Calculated properties

## Hf3Ir6ScY2 in Immm, No. 71
rVV10+SOC results
electronic density of states near the Fermi level (within about 0.4 eV): 0.673 states/eV per atom

## Fe4HfZr in P-3m1, No. 164, lattice parameters set to HfTiFe4 values
r²SCAN results
electronic density of states near the Fermi level (within about 0.4 eV): 0.523 states/eV per atom
spin polarization ratio near the Fermi energy: -0.96 %
Voigt–Reuss–Hill shear modulus: 97.20 GPa
aggregate Young's modulus Y (VRH): 247.9 GPa
elastic stiffness constant C11: 327.3 GPa
elastic stiffness constant C12: 113.5 GPa

## TaCoIrAl5 in P2, P2 order
r²SCAN+rVV10 results
electronic density of states near the Fermi level (within about 0.4 eV): 0.478 states/eV per atom
energy relative to the ordered Pmm2 structure: 45.09 meV/atom

## Zr8Au4Zn3Hg in Immm
LDA results
electronic density of states near the Fermi level (within about 0.4 eV): 0.912 states/eV per atom

## CoGeMo in Pnma, No. 62, lattice parameters set to NbCoGe values
r²SCAN results
electronic density of states near the Fermi level (within about 0.4 eV): 0.826 states/eV per atom

## Cr8Nb3Zn in P3m1, No. 156
HSE06 results
electronic density of states near the Fermi level (within about 0.4 eV): 0.568 states/eV per atom

## P3Se3O2 in I4/mmm
optB88-vdW results
electronic density of states near the Fermi level (within about 0.4 eV): 0.155 states/eV per atom

## BaMnP2V in I-4m2, No. 119
PBEsol results
remark: doubtful
electronic density of states near the Fermi level (within about 0.4 eV): 0.658 states/eV per atom
spin polarization ratio near the Fermi energy: -14.11 %
highest spin moment of any atom: 1.987 Bohr magnetons

## Ni3Pd3AgBi in Amm2, no spin
r²SCAN results
electronic density of states near the Fermi level (within about 0.4 eV): 1.151 states/eV per atom
ΔE relative to the ferromagnetic (FM) start: 28.87 meV per Ni atom

## Sc2CrNi9 in P4/mmm
AM05 results
electronic density of states near the Fermi level (within about 0.4 eV): 0.841 states/eV per atom
spin polarization ratio near the Fermi energy: 29.91 %
highest spin moment of any atom: 1.117 Bohr magnetons

## Sn4SbAs2 in Ama2
r²SCAN results
electronic density of states near the Fermi level (within about 0.4 eV): 0.379 states/eV per atom

## MoWB4 in R-3m, R-3m order with 14% unlike pairs
PBEsol results
electronic density of states near the Fermi level (within about 0.4 eV): 0.284 states/eV per atom

## C4Ge4Si6SnZr in Amm2, No. 38
rSCAN results
electronic density of states near the Fermi level (within about 0.4 eV): 0.238 states/eV per atom

## Ge2Pd4Si2Ti2Zr in Immm, No. 71
PBEsol results
electronic density of states near the Fermi level (within about 0.4 eV): 0.565 states/eV per atom

## GaNiZr4 in P4/mcc, No. 124, at 9 GPa
SCAN+rVV10 results
electronic density of states near the Fermi level (within about 0.4 eV): 1.097 states/eV per atom

## AgAu7CuSn2 in Cm, No. 8, uniaxially strained by -0.75% along [100]
PBEsol results
electronic density of states near the Fermi level (within about 0.4 eV): 0.318 states/eV per atom
energy difference ΔE with respect to the unstrained lattice: 0.112 meV/atom
longitudinal stress in uniaxial tension (+) or compression (−): -0.309 GPa

## Ge2In2Te7 in Fd-3m, No. 227
PBEsol results
electronic density of states near the Fermi level (within about 0.4 eV): 0.800 states/eV per atom

## CCrN2V2 in Fmmm, No. 69, +1% (001) biaxial strain, out-of-plane dimension fixed
r²SCAN results
remark: doubtful
electronic density of states near the Fermi level (within about 0.4 eV): 0.515 states/eV per atom
highest spin moment of any atom: 2.011 Bohr magnetons
energy difference ΔE with respect to the unstrained lattice: 3.441 meV/atom
mean in-plane normal stress in the tension-positive convention: 5.782 GPa

## CrCu3 in I4/mmm, on the lattice of CrAl3
r²SCAN results
electronic density of states near the Fermi level (within about 0.4 eV): 0.364 states/eV per atom
Voigt–Reuss–Hill shear modulus: 26.09 GPa
aggregate Young's modulus Y (VRH): 66.72 GPa
highest spin moment of any atom: 3.777 Bohr magnetons
isotropic Poisson ratio (VRH): 0.279

## C5Ca4FeNi2 in C2/m, No. 12, +3% (001) biaxial strain, out-of-plane dimension fixed
HSE06 results
remark: not the ground state
electronic density of states near the Fermi level (within about 0.4 eV): 0.152 states/eV per atom
spin polarization ratio near the Fermi energy: -1.31 %
highest spin moment of any atom: 2.877 Bohr magnetons

## Al7Mo6 in R-3m, No. 166, +2% axial strain along [0001] at fixed cross-section
LDA results
electronic density of states near the Fermi level (within about 0.4 eV): 0.596 states/eV per atom

## B6Ta5Zr in C2/m, No. 12, (001) biaxial strain, ε = +1%
SG4 results
electronic density of states near the Fermi level (within about 0.4 eV): 0.210 states/eV per atom
energy difference ΔE with respect to the unstrained lattice: 3.583 meV/atom
mean in-plane normal stress in the tension-positive convention: 4.804 GPa

## Ni6Pd2SbSn3 in Pmm2, No. 25, uniaxially strained by +0.5% along [001]
rMS-RPBEl results
electronic density of states near the Fermi level (within about 0.4 eV): 0.653 states/eV per atom

## NbMoO5 in P4/n, on the lattice of VMoO5
SCAN results
electronic density of states near the Fermi level (within about 0.4 eV): 0.353 states/eV per atom